| Compound | Symmetry | Functional | Remark | Harmonic average of the effective mass of holes over crystal directions [mₑ] |
|---|---|---|---|---|
| Ga4TeSeS2 | P3m1 | DFT-LDA | - | 0.237 |
| InScN2 | P4/mmm | r2SCAN meta-GGA | doubtful | 0.535 |